DFT results

- L21 HfNi2Al: DFT-PBEsol volume 13.6 Å³ per atom
- CuZn2O3 (I4/mmm, no. 139): PBEsol+D3(BJ) (remark: doubtful) density of states within about 0.2 eV of the Fermi level 0.477 states/eV per atom